First-principles data

formula; system; method; remark; ¹⁷O quadrupolar coupling constant C_Q [MHz]
amorphous InGaZnO4 (a-InGaZnO4); "O atom (bonded to 2 In and 1 Ga; 2.99 Å from the defect) at interstitial H (charge -1; as a hydroxyl; nearest metals Ga at 2.2 Å, Ga at 2.5 Å, Ga at 2.7 Å, Zn at 2.8 Å and In at 3.0 Å)"; HSE06 on r2SCAN geometries; "such values missed their lab check; a learned potential made the glass; metals trap two of the electrons, and in HSE06 such forms are almost never as stable as charge +1; includes a lasting rearrangement of the glass"; 5.89